We ran DFT (PBEsol) on Ti3Cr2C2N3 (space group No. 160) and found that its calculated energy band gap is 0.0 eV.

When Ca5Pb4Al intermetallic (space group No. 123) (at 2 GPa) is calculated with HSE06 hybrid DFT, the calculated energy band gap is 0.0 eV.

We ran DFT (PBEsol) on Cs3KPd2H4 (space group Amm2) (on the lattice of Cs3RbPd2H4) and found that its ΘD (elastic) is 115.4 K.

When CuIn4AlTe8 (copper indium aluminum telluride) (space group No. 111) is calculated with HSE06 hybrid DFT, the calculated energy band gap is 1.0 eV.

We ran r2SCAN meta-GGA on Pd5AuC2 (palladium gold carbide) (space group No. 5) (on the lattice of NiPd5C2) and found that its average DOS within approximately ±0.2 eV of the Fermi level is 0.298 states/eV per atom.

We ran HSE06 hybrid DFT on AgAuGa2Se4 (silver gold gallium selenide) (space group No. 82) (+2.25% uniaxial strain along [100]) and found that its lattice constant c is 11.06 angstrom, its calculated density is 6.332 g/cm^3, its mean nearest-neighbour distance is 2.483 angstrom, its shortest Ag nearest-neighbour distance is 2.658 angstrom, its largest Ag–ligand distance in the first coordination shell is 2.659 angstrom and its ⟨ε⊥⟩ is -0.893 %.

When Ti3Ni13 intermetallic (space group No. 187) is calculated with PBEsol+DMFT, the calculated energy band gap is 0.0 eV.

When Ta2Fe3Co intermetallic (space group No. 166) (spins 120° order) is calculated with DFT (PBEsol), the mean nearest-neighbour distance is 2.484 angstrom.

When ScRh2NiB (space group P4/mmm) is calculated with HSE06 hybrid DFT, the average DOS within approximately ±0.2 eV of the Fermi level is 0.034 states/eV per atom.

When Al4GaP5 (aluminum gallium phosphide) (space group No. 82) is calculated with r2SCAN meta-GGA, the E_f is -0.7 eV atom⁻¹.

When ZrAs2O6F2 (space group P-3m1) is calculated with rev-vdW-DF2, the E_f is -2.1 eV atom⁻¹.

When ScTa2Ga4 intermetallic (space group No. 139) is calculated with WC, the average DOS within approximately ±0.2 eV of the Fermi level is 0.397 states/eV per atom.